When interstitial O atom in the vicinity of the a-SiO$_{2}$/a-InGaZnO$_{4}$ interface (5.1 Å into the amorphous InGaZnO4 from interface 1, bonded to 1 O at charge +2, bonded to 1 Ga + 1 In + 1 Zn at charge 0, Fermi level at the VBM of amorphous InGaZnO4, against O2 molecules) is calculated with HISS (remark: one site in one model; includes a wider rearrangement of the stack; its depth differs with its charge; not checked against measurements), the formation energy (charge +1) is -0.71 eV.
When the point defect $\mathrm{W_{Ge}}$ in ordered GeSe$_{0.25}$S$_{0.75}$ [P$\bar{1}$] (alloy with ordered site occupancy, 2i crystallographic site with 3 adjacent sulfur atoms, 2.44 Å away on average) is calculated with DFT-HSE06, the zero phonon line (electron capture at charge +1) is 0.85 eV, the relaxation energy (electron capture at charge +1) is 0.26 eV, the mean phonon energy (electron capture at charge +1) is 25 meV, the lower bound on the Huang Rhys factor (electron capture at charge +1) is 10.3, the classical barrier to nonradiative capture (electron capture at charge +1) is 0.33 eV and the emission peak if radiative (electron capture at charge +1) is 0.59 eV.
We ran r2SCAN-D4/SMD//B3LYP-D4 on the aqueous cleavage of the Si-C bond of SiF3-CH2F (a cluster model of a low-k film, as made or after a plasma) by water (3 further explicit waters, in pure water, associative path) (remark: this method missed its lab check; the change with temperature is unreliable) and found that its log10 of the Eyring rate per bond in s⁻¹ (80 °C, in pure water) is -4.6 and its log10 of the Eyring rate per bond in s⁻¹ (160 °C, in pure water) is -2.9.
When a surface Hf atom (bonded to 7 O; 1.6 Å below the adsorbate-free surface's top heavy atom) beside intact adsorbed SiH2(NMe2)2 on hydroxylated monoclinic HfO$_{2}$ ($\bar{1}$11) facet with 2.3 terminal OH and 2.3 μ-OH groups per nm² (adsorbate coverage of 0.76 per nm²) is calculated with HSE06 ΔSCF on r2SCAN+rVV10 geometries (remark: its lab check passed, but had no case like this; a bond of the surface opens; less sure for a transition metal in a compound), the core-level Hf 4f7/2 binding-energy shift (relative to the substrate's own line) is -0.08 eV.
When the reaction IrCp(CO)2* → Ir(CO)2* + (Cp)* on Ir(211) precovered with 5.5 H per nm² (A = 1.82 nm²) is calculated with optB88-vdW//rev-vdW-DF2 (remark: the same calculation in rev-vdW-DF2 missed its lab check on clean surfaces' barriers; the saddle is mainly another motion than the bond's breaking), the energy of the transition state relative to the gas-phase reactant is -3.28 eV.
We ran PBE0-D3(BJ)//ωB97X-D3(BJ) on the gas-phase dissociation Mn(OH)(Me-amd) → Mn(Me-amd) + OH (Me-amd: N,N'-dimethylacetamidinato) (remark: not checked against measurements) and found that its bond dissociation energy at 0 K is 4.29 eV.
We ran HISS on oxygen interstitial (O_i) in amorphous In-Ga oxide with In:Ga = 3:1 (site where the defect resides as a peroxide in charge state 0, first O coordinated by In (2.11, 2.13 Å), second O by In (2.12 Å) and Ga (2.14 Å), Fermi level at the conduction band minimum, relative to ½O$_{2}$) (remark: a learned potential made the glass; not checked against measurements, and a related check on crystals missed; a single hole may be bound too weakly; one site in one model; includes a lasting rearrangement of the glass) and found that its formation energy (charge -1) is -0.10 eV.
When Ir solute in Mo$_{3}$Si [Pm$\bar{3}$n] (chemical-potential range limited by precipitation of the pure elements or by vacancies forming spontaneously, without other compounds as competing phases) is calculated with optB86b-vdW on r2SCAN geometries (remark: the same calculation in r2SCAN missed its lab check; this route is in doubt), the equilibrium activation energy of diffusion by Mo vacancies, from its most stable site (Mo-rich) is 5.23 eV and the equilibrium activation energy of diffusion by Mo vacancies, from its most stable site (Si-rich) is 3.75 eV.
When the reaction N-H* + Ti(C5Me5)(OMe)3 → N-Ti(C5Me5)(OMe)2* + MeOH (first ligand exchange) on β-Si$_{3}$N$_{4}$(0001) slab with 6.0 NH$_{2}$ and 6.0 NH surface sites per nm² (simulation cell of area 1.50 nm²) is calculated with transition-state theory on HSE06-D3(BJ)//r2SCAN+rVV10 with a ωB97M-V cluster correction (remark: r2SCAN+rVV10 missed its lab check on barriers), the log10 of the rate constant of crossing the barrier in s⁻¹ (from the adsorbed state, 100 °C) is -6.4, the log10 of the rate constant of crossing the barrier in s⁻¹ (from the adsorbed state, 200 °C) is -2.6, the log10 of the rate constant of crossing the barrier in s⁻¹ (from the adsorbed state, 300 °C) is -0.1 and the log10 of the rate constant of crossing the barrier in s⁻¹ (from the adsorbed state, 400 °C) is 1.6.
When polar Pca2₁ Hf$_{0.5}$Zr$_{0.5}$O$_{2}$ containing Er on 6.25% of cation sites together with compensating O-site vacancies on 1.56% of O sites ((111) layer under equibiaxial strain of -2%, one Hf$_{15}$Zr$_{15}$Er$_{2}$O$_{63}$ special quasi-random cell, domain-wall-free polarization reversal through the tetragonal phase) is calculated with HSE06 on r2SCAN+rVV10 geometries (remark: 4f levels left out), the calculated band gap (at the transition state) is 5.28 eV.
We ran r2SCAN with half a core hole on an O atom (of a hydroxyl; neighbours In at 2.19 Å (which has 5 O), In at 2.19 Å (6 O), In at 2.25 Å (5 O); H at 0.969 Å; 0.97 Å from the defect) at interstitial H (charge +1; as a hydroxyl; nearest metals In at 2.5 Å, In at 2.6 Å, In at 2.7 Å, Ga at 2.7 Å and Zn at 3.0 Å) in amorphous In-Ga-Zn oxide (In:Ga:Zn = 5:1:6) (1 eV broadening, energy scale calibrated to ZnO's measured peak) (remark: such values missed their lab check; a learned potential made the glass) and found that its onset of the O K-edge absorption (where the cross-section reaches 0.25 Mb) is 533.80 eV, its centroid of the O K-edge absorption (over 528 to 548 eV) is 539.91 eV, its peak energy of the O K-edge absorption (1st of 3 peaks) is 536.1 eV, its peak energy of the O K-edge absorption (2nd of 3 peaks) is 539.7 eV and its peak energy of the O K-edge absorption (3rd of 3 peaks) is 542.2 eV.
We ran LAK with a full core hole on r2SCAN geometries on an O atom (neighbours Ga at 1.88 Å (which has 5 O), In at 2.19 Å (6 O), In at 2.22 Å (6 O), In at 2.29 Å (6 O)) in amorphous mixed oxide of indium, gallium and zinc in the atomic proportions 2:1:3 (melt-quench model no. 5, without defects, 1 eV smearing, energy calibration from the experimental ZnO peak position) (remark: not checked against measurements; a learned potential made the glass) and found that its peak cross-section of the O K-edge absorption (1st of 2 peaks) is 1.13 Mb and its peak cross-section of the O K-edge absorption (2nd of 2 peaks) is 0.84 Mb.
We ran RPBE on r2SCAN geometries on Be-for-Ta substitution in amorphous TaC (site-averaged) (remark: not checked against measurements; a learned potential made the glass; some hops don't start from their lowest state; some hops differ from the host atom's; only 1 site gave a value; sites were chosen for an easy hop of the host's atom) and found that its binding energy to a neighbouring Ta vacancy (positive if they attract) is -0.82 eV and its activation energy of the vacancy hop relative to Ta's own (barrier difference less binding) is -0.47 eV.
We ran RPBE on r2SCAN+rVV10 geometries on a wurtzite-phase Al$_{0.67}$Sc$_{0.33}$N(0001) layer between two molybdenum (110) contacts held at the same potential (8 cation planes thick, ordered alloy with zigzag chains of the rarer cation, bcc Mo strained to fit the film, abrupt single-domain model, with Pt in place of the metal of the electrode's first plane at its top interface) (remark: not checked against measurements; an electrode reconstructed) and found that its difference between the polarities in the two interfaces' mean electron barrier (polarized up minus down) is -0.25 eV and its energy difference between the polarities (polarized up minus down) is -1.53 J/m².
We ran HSE06 on r2SCAN geometries on an In atom (neighbours O at 2.05, 2.16, 2.23 and 2.23 Å; H at 1.87 Å; nearest metal Zn at 3.13 Å; 1.87 Å from the defect) at an O vacancy with one H 3.6 Å away (charge -1; as H on metal; the missing O was bonded to 3 In and 1 Ga; the metals nearest to the vacant site are Zn at 1.5 Å, Ga at 1.6 Å, In at 2.5 Å, Zn at 2.8 Å and Zn at 3.5 Å) in amorphous mixed oxide of indium, gallium and zinc in the atomic proportions 3:1:2 (remark: such values missed their lab check, which had only other elements; a learned potential made the glass; it may ionize in a larger cell; metals trap two of the electrons, and in HSE06 such forms are almost never as stable as charge +1; the sign means little, as η is near 1) and found that its quadrupole coupling C_Q of ¹¹⁵In is -141 MHz and its field-gradient asymmetry η is 0.90.
We ran DFT-r2SCAN on the $\mathrm{V_{O}}$-$\mathrm{Hf_{In}}$ complex in bixbyite In$_{2}$O$_{3}$ [Ia$\bar{3}$] (In site surrounded by 6 O atoms averaging 2.19 Å away, m$_{tot}$(q = +2) = 1 μB, m$_{tot}$(q = +1) = 0 μB) (remark: the pair isn't bound at some charges) and found that its mass-weighted displacement ΔQ between the charge states (+2/+1) is 3.56 amu^½ Å and its largest displacement of an atom between the charge states (+2/+1) is 0.20 Å.
We ran HSE06 + transition-state theory with a kT/h prefactor on a Si₂Ge-back-bonded Ge dangling bond near the interface of SiO$_{2}$ with strain-free Si$_{0.5}$Ge$_{0.5}$(001) (0.5 Å into the Si0.5Ge0.5 from interface 2, total charge +1, reaction: Ge-H + H in a bond of the channel → bare Ge + H2) (remark: one path at one site in one model; the reactants have a lower arrangement; this method missed its lab check) and found that its log10 of the zero-point-corrected forward rate per second (at 125 °C) is -3.4 and its log10 of the zero-point-corrected forward rate per second (at 400 °C) is 3.5.
We ran DFT-PBEsol on phosphorus-doped TiO$_{2}$ (anatase) with titanium vacancies (Ti sites per 16 f.u.: 4 substituted, 1 empty) (energetically preferred among sampled configurations, mechanically free, P1 structure, axes a ≤ b of the anatase parent cell) (remark: the same calculation in r2SCAN+rVV10 missed its lab check) and found that its soft-mode frequency along a is 89 cm-1, its soft-mode frequency along b is 124 cm-1, its soft-mode frequency along c is 388 cm-1, its soft-mode share of the ionic permittivity along a is 0.13, its soft-mode share of the ionic permittivity along b is 0.06 and its soft-mode share of the ionic permittivity along c is 0.07.
When an In atom (bonded to 5 O at 2.06 to 2.19 Å) in In-Ga-O in the amorphous phase (In:Ga at. ratio 1:1) (melt-quench model no. 5, without defects) is calculated with LAK on r2SCAN geometries (remark: such values missed their lab check, which had only other elements; a learned potential made the glass; the sign means little, as η is near 1), the quadrupole coupling C_Q of ¹¹⁵In is -90 MHz.
When the reaction Al(N(CH3)2)2(CH3)* → Al(N(CH3)2)(CH3)* + N(CH3)2* on Al-terminated Al3Ti(110) precovered with 8.6 C per nm² (1.4 nm² cell) is calculated with harmonic transition-state theory on r2SCAN+rVV10//rev-vdW-DF2 (remark: the same calculation in rev-vdW-DF2 missed its lab check on clean surfaces' barriers; the layer has a lower arrangement that the search missed; the surface itself rearranges; counts from the reactant's rearranged layer; may include a further rebuilding of the surface; any barrier to entering the layer is left out), the log10 of the reaction probability per collision from the gas (300 °C, if the layer doesn't block it) is 0.0.
When a free-standing (110) film of 10 cation layers cut from rock salt (Fm-3m) ZnO (2×2 cell, with 3 H2O taken up on each face per 51 Å² cell) is calculated with r2SCAN+rVV10 (remark: not checked against measurements), the mean bond length of O bound to 4 cations (at the surface) is 1.97 Å, the mean Bader charge of O bound to 4 cations (at the surface) is -1.27 e, the mean bond length of OH bound to 2 cations (at the surface) is 2.01 Å, the mean Bader charge of OH bound to 2 cations (at the surface) is -0.68 e, the mean bond length of OH bound to 3 cations (at the surface) is 2.06 Å and the mean Bader charge of OH bound to 3 cations (at the surface) is -0.66 e.
When a recoiling Ga atom in GaN [P63mc] (wurtzite structure, bonded to 4 N, 192-atom cell at 0 K, kicked about 3° off [11-20], 33° from pointing at a bonded neighbour, on a line that passes 0.2 Å from the Ga atom 3.2 Å ahead, one trajectory after a recoil of 74 eV) is calculated with r2SCAN molecular dynamics (remark: the pseudopotentials are a few % off in the closest collision), the potential energy over the perfect crystal's (at 57.84 fs) is 40.03 eV, the potential energy over the perfect crystal's (at 85.84 fs) is 48.52 eV, the potential energy over the perfect crystal's (at 129.03 fs) is 46.87 eV, the potential energy over the perfect crystal's (at 193.81 fs) is 39.15 eV, the potential energy over the perfect crystal's (at 290.8 fs) is 34.46 eV and the potential energy over the perfect crystal's (at 434.26 fs) is 23.97 eV.
We ran DFT-PBEsol on the band of the rock of CH3 bonded to C (mixed with the C-C stretch of CH3 bonded to C; the 3rd highest in wavenumber of 5 such; 5 modes per cell) at the reacting site after the step Si-H* + Mo(NtBu)2(NMe2)2 → Si-Mo(NtBu)2(NMe2)* + HNMe2 on dimerized Si(100) slab (2×1 reconstruction, one terminal H per dimer atom) (simulation cell of 1.2 nm²) (remark: not checked against measurements; the product may have lower forms) and found that its infrared intensity (per cell, field normal to the surface) is 0.3 km/mol.
When the point defect $\mathrm{As_{i}}$ in 4H-CSi [P6$_{3}$mc] (4H polytype, neutral, 1 unpaired electron(s), 1e20 defects/cm³) is calculated with r2SCAN + T-matrix and Boltzmann transport (remark: this method missed its lab check; leaves out scattering by the defect's spin or reorientation), the lattice thermal conductivity at 300 K (perpendicular to c) is 146 W/(m K) and the lattice thermal conductivity at 300 K (along c) is 133 W/(m K).
When an O atom (bonded to 1 In and 2 Ga; 3.19 Å from the defect) at an O vacancy (charge 0; the missing O was bonded to 2 Ga; nearest metals Ga at 1.6 Å, Ga at 1.7 Å, Ga at 2.6 Å, In at 3.3 Å and In at 3.5 Å) in In-Ga-O in the amorphous phase (In:Ga at. ratio 1:2) is calculated with LAK on r2SCAN geometries (remark: such values missed their lab check; a learned potential made the glass), the quadrupole coupling C_Q of ¹⁷O is 4.83 MHz.
When hydrogen interstitial (H_i) in amorphous In-Ge oxide with In:Ge = 5:1 (sample #1 (155 atoms), Fermi level at the CBM, relative to ½H$_{2}$) is calculated with DFT-r2SCAN (remark: a learned potential made the glass; not checked against measurements; the trap may ionise in a larger cell), the formation energy at the most stable site (charge -1, as a hydroxyl beside two trapped electrons) is 0.58 eV.
When a vacancy of B next to interstitial H in BN [F-43m] (charge 0, spin 1, about C3v symmetry, nucleus: B with 4 N at 1.56 Å, 2.89 Å from the atom with the most spin, mean of 3 alike) is calculated with DFT-HSE06, the quadrupole coupling eQVzz/h of ¹¹B is -0.01 MHz, the net spin on the atom (in its Voronoi cell) is -0.002 electrons and the net p spin on the atom (in its PAW sphere) is -0.002 electrons.
When the aqueous cleavage of the Nb-N bond of NbO(OH)2-NHNbO(OH)2 (a cluster model of the oxidised surface of a nitride of Nb) by F⁻ (3 further explicit waters, etchant at 1 mol/L, a path on which the metal first binds the new group) is calculated with ωB97M-V/SMD//B3LYP-D4 (remark: this method missed its lab check; the metal has fewer neighbors than in many solids, so may react far more easily than its film; the metal may hold too few waters; ωB97M-V's barriers on metals are below measured ones; forms with a further bridge, which can be much lower, were left out), the continuum solvation part of the Gibbs energy barrier at 25 °C is -31.2 kJ/mol, the zero-point part of the Gibbs energy barrier at 25 °C is -9.1 kJ/mol, the thermal enthalpy part of the Gibbs energy barrier at 25 °C is 1.9 kJ/mol and the entropic (-TΔS) part of the Gibbs energy barrier at 25 °C is -3.8 kJ/mol.
We ran G0W0@ωB97X-D3(BJ)//ωB97X-D3(BJ) on gaseous SnH3Ph (name: trihydrido(phenyl)tin) (remark: not checked against measurements) and found that its binding energy of occupied level 2 (counted from the highest, with levels of like energy grouped) is 10.5 eV, its binding energy of occupied level 3 (counted from the highest, with levels of like energy grouped) is 11.7 eV, its binding energy of occupied level 4 (counted from the highest, with levels of like energy grouped) is 12.3 eV, its binding energy of occupied level 5 (counted from the highest, with levels of like energy grouped) is 12.7 eV, its binding energy of occupied level 6 (counted from the highest, with levels of like energy grouped) is 13.5 eV and its binding energy of occupied level 7 (counted from the highest, with levels of like energy grouped) is 14.5 eV.
We ran ωB97M-V/SMD//B3LYP-D4 on H$_{3}$PO$_{4}$-assisted hydrolysis of the Si–O bond in Si(CH$_{3}$)(OH)$_{2}$-OH (a low-k organosilicate cluster model) in aqueous solution (3 additional explicit H₂O, etchant at 1 mol L⁻¹, associative reaction path) (remark: this method missed its lab check) and found that its Gibbs energy of the reactant complex relative to the separated reactants (25 °C) is 17.7 kJ/mol, its Gibbs energy of the intermediate relative to the separated reactants (adduct, 25 °C) is 78.3 kJ/mol, its Gibbs energy of the second transition state relative to the separated reactants (Si-O breaks and 2 H transfers, 25 °C) is 83.2 kJ/mol and its Gibbs energy of the product complex relative to the separated reactants (25 °C) is 24.0 kJ/mol.
When a single Ag adatom at a B step (with a triangular microfacet) of Hf(0001) is calculated with transition-state theory on RPBE with PBEsol's prefactor (remark: the same calculation in r2SCAN+rVV10 missed its lab check on barriers; the program warned about an electronic state), the rate per path of descending the step by a hop (25 °C) is 310 s⁻¹, the rate per path of descending the step by a hop (100 °C) is 27000 s⁻¹, the rate per path of descending the step by a hop (250 °C) is 4.5e+06 s⁻¹ and the rate per path of descending the step by a hop (400 °C) is 7.6e+07 s⁻¹.
We ran r2SCAN+rVV10 on the reaction NH3 → NH2* + H* (dissociative adsorption) on pristine TiN(100) surface (surface supercell of 1.16 nm²) (remark: not checked against measurements; its electronic state is in doubt) and found that its adsorption energy before reaction (negative if bound) is -0.93 eV, its reaction energy (from the separated reactants to the product) is 0.03 eV and its reaction energy (from the separated reactants to the product, at the best site found) is -0.39 eV.